Simulation summary

According to GGA-PBEsol, the (010) surface of W6C5 in C2/m (9.1 Å film) has a density of electronic states g(E) within roughly 0.2 eV on either side of the Fermi level of 0.471 states/eV per atom.
At the GGA-PBE level, Ti2SiGe3 in #5 shows a density of electronic states g(E) within roughly 0.2 eV on either side of the Fermi level of 0.360 states/eV per atom.